crystal  space group  system  method  result
CsCl-type ThBi  -  -  DFT (LDA)  volume 28.8 Å³ per atom
Mg2NiH4  P-421c  -  r2SCAN, without spin-orbit coupling, averaged at 300 K  mean hole mass 0.96 mₑ
Ce<sub>2</sub>N<sub>2</sub>Te  P-3m1  temperature: 300  Boltzmann equation in PET-OMat, on a structure that the potential relaxed and DFT didn't  mean lattice thermal conductivity at 300 K by the Boltzmann equation in a learned potential 8.24 W/(m K); lattice thermal conductivity in its best direction at 300 K by the Boltzmann equation in a learned potential 9.32 W/(m K); lattice thermal conductivity in its worst direction at 300 K by the Boltzmann equation in a learned potential 6.10 W/(m K); ratio of the best direction's lattice thermal conductivity to the worst's at 300 K by the Boltzmann equation in a learned potential 1.53; mean lattice thermal conductivity with one isotope of each element at 300 K by the Boltzmann equation in a learned potential 8.59 W/(m K); mean width of the phonons, as a share of their frequency, at 300 K by the Boltzmann equation in a learned potential 1.7 %
BeB  P2<sub>1</sub>3  -  DFT-r2SCAN  calculated band gap 0.00 eV